DFT results

Crystal  System  Theory  Remark  Result
splitting of surface-bound Ni(CH₂CHCH₂)₂ into surface-bound Ni(CH₂CHCH₂)(CH₂CHCH) and H on the Ni/Si-terminated (111) face of NiSi already carrying 2.6 N(CH₃)₂ adsorbates per square nanometer  in-plane cell area 1.16 nm²  optB88-vdW//rev-vdW-DF2  the same calculation in rev-vdW-DF2 missed its lab check on clean surfaces' barriers; the layer rearranges into a higher form than its reference, and a lower one may exist  activation energy (E_a) relative to the adsorbed reactant state 0.84 eV
surface reaction MoF₆* → MoF₅* + F* on silicon-terminated Mo₃Si(110) precovered with 5.9 CH₃/nm²  in-plane cell area 1.35 nm²  optB88-vdW//rev-vdW-DF2  the same calculation in rev-vdW-DF2 missed its lab check on clean surfaces' barriers; the layer rearranges into a higher form than its reference, and a lower one may exist; DFT didn't follow the whole path  activation energy (E_a) relative to the adsorbed reactant state 0.60 eV; coverage-induced shift of the transition-state energy from its clean-surface value, both relative to the gas phase 0.29 eV